Task: estimate the r2SCAN-D4/SMD//B3LYP-D4 result for the aqueous cleavage of the Si-O bond of Si(OH)3-OH by H2O2 (keeping its O-O bond) (3 extra explicit H2O, [etchant] = 1 M, associative pathway) (remark: this method missed its lab check).
Answer: G_rel of the reactant complex (RC) at 25 °C, with the infinitely separated reactants set to zero 11.2 kJ mol⁻¹, Gibbs free energy of the first intermediate (adduct) relative to the separated reactants at 25 °C 60.2 kJ mol⁻¹, Gibbs free energy of the second intermediate (adduct) relative to the separated reactants at 25 °C 56.0 kJ mol⁻¹, Gibbs free energy of the third intermediate (adduct) relative to the separated reactants at 25 °C 54.8 kJ mol⁻¹, ΔG‡ for Si-O bond cleavage via TS3 measured from the separated reactants at 25 °C 61.3 kJ mol⁻¹ and free energy of the product complex with respect to the isolated reactants at 25 °C 21.5 kJ mol⁻¹

Q: What does ωB97M-V/SMD//B3LYP-D4 give for the aqueous-phase reaction of F⁻ with Si(GeH3)2F-H (SiGe cluster model) that breaks the Si-H bond (3 extra explicit H2O, [etchant] = 1 M, associative pathway) (remark: this method missed its lab check)?
A: The G_rel of the reactant complex (RC) at 25 °C, with the infinitely separated reactants set to zero is 28.7 kJ mol⁻¹, the Gibbs free energy of the intermediate (adduct) relative to the separated reactants at 25 °C is 0.9 kJ mol⁻¹, the ΔG(TS2, Si–H cleavage + H transfer) vs. separated reactants at 25 °C is 97.6 kJ mol⁻¹ and the free energy of the product complex with respect to the isolated reactants at 25 °C is -76.4 kJ mol⁻¹.

Task: estimate the r2SCAN-D4/SMD//B3LYP-D4 result for the rupture of the Si–Cl bond in SiCl2(OH)-Cl on reaction with F⁻ in aqueous medium (3 extra explicit H2O, [etchant] = 1 M, associative pathway) (remark: this method missed its lab check).
Answer: G_rel of the reactant complex (RC) at 25 °C, with the infinitely separated reactants set to zero -0.8 kJ mol⁻¹, relative Gibbs energy of TS1 (Si-F formation, 25 °C, separated reactants taken as zero) 32.8 kJ mol⁻¹, Gibbs free energy of the intermediate (adduct) relative to the separated reactants at 25 °C -35.4 kJ mol⁻¹, Gibbs free energy of TS2 (Si–Cl bond cleavage) relative to the separated reactants at 25 °C -33.7 kJ mol⁻¹ and free energy of the product complex with respect to the isolated reactants at 25 °C -69.7 kJ mol⁻¹

Task: estimate the PBE0-D3(BJ)/SMD//B3LYP-D4 result for the aqueous cleavage of the Si-O bond of Si-OH at a corner of the cube Si8O12, whose other corners bear H (a cluster model of SiO2) by HF with H3O⁺ (1 M pre-complexed etchant, +3 explicit H2O, associative route) (remark: this method missed its lab check).
Answer: G_rel of the reactant complex (RC) at 25 °C, with the infinitely separated reactants set to zero 23.4 kJ mol⁻¹, Gibbs free energy of the first transition state (Si-F bond formation and 2 H transfers) relative to the separated reactants at 25 °C 74.5 kJ mol⁻¹, Gibbs free energy of the first intermediate (adduct) relative to the separated reactants at 25 °C 53.2 kJ mol⁻¹, Gibbs free energy of the second intermediate (adduct) relative to the separated reactants at 25 °C 38.9 kJ mol⁻¹, ΔG‡ for Si-O bond cleavage via TS3 measured from the separated reactants at 25 °C 65.5 kJ mol⁻¹ and free energy of the product complex with respect to the isolated reactants at 25 °C 14.0 kJ mol⁻¹

Q: What does r2SCAN-D4/SMD//B3LYP-D4 give for the aqueous cleavage of the Ge-Ge bond of Ge(GeH3)(OH)2-GeH3 (a cluster model of germanium) by HF2⁻ with NH4⁺ (3 further explicit waters, etchant at 1 mol/L, its parts already together, direct path with no adduct) (remark: this method missed its lab check)?
A: The G_rel of the reactant complex (RC) at 25 °C, with the infinitely separated reactants set to zero is 9.3 kJ mol⁻¹, the G(TS1) − G(separated reactants) for Ge-F formation and Ge-Ge cleavage at 25 °C is 115.5 kJ mol⁻¹, the ΔG of the intermediate vs. separated reactants (bond broken, new group bound to the center, 25 °C) is 105.0 kJ mol⁻¹, the free energy of the hydrogen-transfer transition state TS2 with respect to the isolated reactants at 25 °C is 101.3 kJ mol⁻¹ and the free energy of the product complex with respect to the isolated reactants at 25 °C is 11.1 kJ mol⁻¹.

Task: estimate the LC-ωPBE-D3(BJ)/SMD//B3LYP-D4 result for the aqueous cleavage of the Si-N bond of SiH(OH)2-NHSiH3 (a cluster model of silicon nitride) by F⁻ (3 further explicit waters, etchant at 1 mol/L, associative path) (remark: this method missed its lab check).
Answer: G_rel of the reactant complex (RC) at 25 °C, with the infinitely separated reactants set to zero 25.0 kJ mol⁻¹, relative Gibbs energy of TS1 (Si-F formation, 25 °C, separated reactants taken as zero) 41.5 kJ mol⁻¹, Gibbs free energy of the first intermediate (adduct) relative to the separated reactants at 25 °C 37.5 kJ mol⁻¹, free energy of the hydrogen-transfer transition state TS2 with respect to the isolated reactants at 25 °C 67.2 kJ mol⁻¹, Gibbs free energy of the second intermediate (adduct) relative to the separated reactants at 25 °C 57.3 kJ mol⁻¹ and free energy of the product complex with respect to the isolated reactants at 25 °C 10.9 kJ mol⁻¹

Q: What does ωB97M-V/SMD//B3LYP-D4 give for the aqueous oxidation of the Ge-H bond of Ge(GeH3)2(OH)-H (a cluster model of germanium) by peracetic acid (3 further explicit waters, etchant at 1 mol/L, one-step oxidation) (remark: this method missed its lab check)?
A: The G_rel of the reactant complex (RC) at 25 °C, with the infinitely separated reactants set to zero is 13.2 kJ mol⁻¹ and the free energy of the product complex with respect to the isolated reactants at 25 °C is -369.3 kJ mol⁻¹.

Q: What does PBE0-D3(BJ)/SMD//B3LYP-D4 give for the aqueous cleavage of the Sn-O bond of Sn(OH)3-OGa(OH)2(H2O) (a cluster model of an oxide of In, Ga, Zn or Sn, such as IGZO or ITO) by OH⁻ (3 additional explicit water molecules, 1 M etchant, hydrolysis) (remark: this method missed its lab check; includes the metal's uptake of water; the metal may hold too few waters; forms with a further bridge, which can be much lower, were left out)?
A: The G_rel of the reactant complex (RC) at 25 °C, with the infinitely separated reactants set to zero is -106.2 kJ mol⁻¹, the ΔGTS relative to the free reactants for Sn–O bond scission at 25 °C is -63.6 kJ mol⁻¹ and the free energy of the product complex with respect to the isolated reactants at 25 °C is -89.0 kJ mol⁻¹.